InZn2MnN in P4/mmm by MACE-MPA-0 (machine-learned potential) → elastic constant C44 20.01 GPa, ν_VRH 0.389, isotropic aggregate V_P 4.038 km/s, transverse sound velocity v_t of the polycrystalline aggregate 1.721 km/s, θ_D from the mean sound velocity 235.4 K
AgRbC2 in P42/mmc by SevenNet-0 (machine-learned potential) → elastic constant C44 2.47 GPa, ν_VRH 0.292
Ru3Nb3Ge2Si in P31m by PET-OMat-S (machine-learned potential) → elastic constant C44 90.39 GPa, ν_VRH 0.313, isotropic aggregate V_P 5.810 km/s, transverse sound velocity v_t of the polycrystalline aggregate 3.030 km/s, θ_D from the mean sound velocity 405.4 K
Cd15Pt in P-6m2 by PET-OMAD-S (machine-learned potential) → elastic constant C44 19.66 GPa, ν_VRH 0.400, isotropic aggregate V_P 2.997 km/s, transverse sound velocity v_t of the polycrystalline aggregate 1.225 km/s, θ_D from the mean sound velocity 152.8 K
YGdAs2 in R-3m by PET-OMat-S (machine-learned potential) → elastic constant C44 58.19 GPa, ν_VRH 0.240, isotropic aggregate V_P 4.443 km/s, transverse sound velocity v_t of the polycrystalline aggregate 2.600 km/s, θ_D from the mean sound velocity 292.6 K
δ-TaN in Fm-3m by HSE06 → elastic constant C44 65.14 GPa, ν_VRH 0.340, isotropic aggregate V_P 5.937 km/s, transverse sound velocity v_t of the polycrystalline aggregate 2.924 km/s, θ_D from the mean sound velocity 446.3 K
SnRe3S4Te4 in R3m by MACE-MPA-0 (machine-learned potential) → elastic constant C44 8.38 GPa, ν_VRH 0.269, isotropic aggregate V_P 2.434 km/s, transverse sound velocity v_t of the polycrystalline aggregate 1.369 km/s, θ_D from the mean sound velocity 154.7 K
Ga5FeY3 in P-62m by PBEsol → elastic constant C44 81.37 GPa, ν_VRH 0.239, isotropic aggregate V_P 4.931 km/s, transverse sound velocity v_t of the polycrystalline aggregate 2.886 km/s, θ_D from the mean sound velocity 358.6 K
Zn6La2Ca in P6/mmm by PET-OMat-S (machine-learned potential) → elastic constant C44 16.09 GPa, ν_VRH 0.325, isotropic aggregate V_P 3.466 km/s, transverse sound velocity v_t of the polycrystalline aggregate 1.764 km/s, θ_D from the mean sound velocity 207.5 K
CdHgMg2Te4 in P3m1 by MACE-MPA-0 (machine-learned potential) → elastic constant C44 10.69 GPa, ν_VRH 0.334, isotropic aggregate V_P 3.160 km/s, transverse sound velocity v_t of the polycrystalline aggregate 1.579 km/s, θ_D from the mean sound velocity 159.9 K
Ag2Al in I4/mmm by PBEsol → elastic constant C44 64.41 GPa
Ti2GeN in R-3m by PET-MAD-S 1.6 (machine-learned potential) → elastic constant C44 91.82 GPa, ν_VRH 0.275, isotropic aggregate V_P 6.652 km/s, transverse sound velocity v_t of the polycrystalline aggregate 3.708 km/s, θ_D from the mean sound velocity 524.8 K